| compound | case | functional | remark | indium-115 isotropic HFC constant [MHz] | ¹¹⁵In dipolar hyperfine coupling T (A∥ = A_iso + 2T) [MHz] |
|---|---|---|---|---|---|
| cubic diindium trioxide | (Sn_In + Zn_In) complex, charge +1, spin 1/2, on the In site with 6 O at a mean 2.19 Å and the In site with 6 O at a mean 2.19 Å, about C1 symmetry, nucleus: In with 6 O at 2.15 to 2.19 Å, 2.17 Å from the atom with the most spin | DD-PBE0 on HSE06 geometries | a lower, rearranged state exists; the isotropic part lacks core polarization | -118 | -3.30 |